Calculated properties

Sc2Pd2In (P4/mbm, No. 127) (temperature: 1200) was studied in PET-MAD, where its difference between the largest and the smallest expansion along the cell's axes, from 300 K to 1200 K, in dynamics under a universal potential equals 12.8 10⁻⁶/K.